{"formula": "FeCrO2(OH)2", "sg": "No. 6", "xc": "r2SCAN+rVV10", "formation energy per atom [eV atom⁻¹]": -1.73}
{"formula": "FeGeO3", "sg": "No. 9", "xc": "r2SCAN+U", "formation energy per atom [eV atom⁻¹]": -1.66}
{"formula": "Na2CoSe2", "sg": "No. 72", "xc": "DFT-r2SCAN", "formation energy per atom [eV atom⁻¹]": -0.91}
{"formula": "Li2PtO2", "sg": "Immm", "xc": "DFT-r2SCAN", "formation energy per atom [eV atom⁻¹]": -1.47}
{"formula": "PbCoIO6", "sg": "No. 149", "xc": "r2SCAN+rVV10", "formation energy per atom [eV atom⁻¹]": -0.93}
{"formula": "NbFe3Al6", "sg": "No. 25", "xc": "DFT-r2SCAN", "formation energy per atom [eV atom⁻¹]": -0.22}
{"formula": "PbSiF6", "sg": "No. 225", "xc": "DFT-r2SCAN", "formation energy per atom [eV atom⁻¹]": -3.10}
{"formula": "KScSiO4", "sg": "No. 159", "xc": "DFT-r2SCAN", "formation energy per atom [eV atom⁻¹]": -3.09}
{"formula": "ErB3O6", "sg": "No. 146", "xc": "DFT-PBE", "formation energy per atom [eV atom⁻¹]": -2.65}
{"formula": "ScCrVO7", "sg": "P1", "xc": "r2SCAN+U", "formation energy per atom [eV atom⁻¹]": -2.45}
{"formula": "Fe2S3", "sg": "No. 9", "xc": "DFT-r2SCAN", "formation energy per atom [eV atom⁻¹]": -0.47}
{"formula": "ClO2F", "sg": "P-1", "xc": "r2SCAN+rVV10", "formation energy per atom [eV atom⁻¹]": -0.31}
{"formula": "α-MnSO4", "expt.": "formation enthalpy = -1064 kJ/mol (298 K)", "xc": "r2SCAN+U+rVV10", "formation energy per atom [eV atom⁻¹]": -1.83}
{"formula": "LiCu2Ge", "sg": "No. 225", "xc": "DFT-PBE", "formation energy per atom [eV atom⁻¹]": -0.18}
{"formula": "TlSbF6", "sg": "No. 148", "xc": "PBE0", "formation energy per atom [eV atom⁻¹]": -2.38}
{"formula": "SrAg6O8", "sg": "No. 200", "xc": "DFT-r2SCAN", "formation energy per atom [eV atom⁻¹]": -0.53}